{"compound": "Zr6TcSb2 (zirconium technetium antimonide)", "space_group": "P-62m", "method": "r2SCAN meta-GGA", "magnetization M [μB per atom]": 0.06}
{"compound": "Rb2SnF6 (rubidium tin fluoride)", "space_group": "Fm-3m", "method": "r2SCAN meta-GGA", "magnetization M [μB per atom]": 0.00}
{"compound": "SrCaTi2O6", "space_group": "Pmn21", "method": "r2SCAN+rVV10", "magnetization M [μB per atom]": 0.00}
{"compound": "KAu(IO3)4", "space_group": "P1", "method": "r2SCAN+rVV10", "magnetization M [μB per atom]": 0.00}